Si5C (P-6m2), O substituting for C, 16.7% O | DFT (LDA) | mean density of states in a window of roughly ±0.4 eV centred on E_F 0.160 states/eV per atom
Hf4ZrRh (P4/mmm, #123) | DFT-PBEsol | mean density of states in a window of roughly ±0.4 eV centred on E_F 1.067 states/eV per atom
Sc4CoPd2Zn (R-3m), neutral Co vacancy, 32-atom cell | DFT (LDA) | mean density of states in a window of roughly ±0.4 eV centred on E_F 0.766 states/eV per atom
Sr3IrN3 (P63/m, #176), carbon on the nitrogen site, 1 in every 12 substituted | DFT-PBEsol | mean density of states in a window of roughly ±0.4 eV centred on E_F 0.591 states/eV per atom
Sc2RuNi (Fm-3m, #225), magnesium on the scandium site, 1 in every 16 substituted | DFT-PBEsol | mean density of states in a window of roughly ±0.4 eV centred on E_F 0.436 states/eV per atom
MgFe6P4 (P-6m2, #187), zinc on the iron site (11-fold site), 8.33% Zn-doped | WC | mean density of states in a window of roughly ±0.4 eV centred on E_F 0.876 states/eV per atom | spin polarization ratio near the Fermi energy -22.66 % | total magnetic moment per cell 5.917 Bohr magnetons | maximum local spin moment 1.553 Bohr magnetons
Ti2NbB4 (Immm, #71), tantalum on the niobium site, 1 in every 5 substituted | DFT-HSE06 | mean density of states in a window of roughly ±0.4 eV centred on E_F 0.211 states/eV per atom
Au5ZnSb (P4/mmm, #123) | DFT-PBEsol | mean density of states in a window of roughly ±0.4 eV centred on E_F 0.386 states/eV per atom
A15 V3Ge (Pm-3n, #223), sodium on the germanium site, 1 in every 8 substituted | DFT-HSE06 | mean density of states in a window of roughly ±0.4 eV centred on E_F 0.684 states/eV per atom
SrMg4AgZn2 (R-3m, #166), gold on the silver site, 1 in every 4 substituted | AM05 | mean density of states in a window of roughly ±0.4 eV centred on E_F 0.430 states/eV per atom
Nb5B2As (Fmmm, #69), neutral nitrogen interstitial defect, cell size N_atoms = 32 | DFT-PBEsol | mean density of states in a window of roughly ±0.4 eV centred on E_F 0.340 states/eV per atom
LaCuZnGa2 (I-4m2), neutral Ga vacancy, 25-atom cell | DFT-HSE06 | mean density of states in a window of roughly ±0.4 eV centred on E_F 0.422 states/eV per atom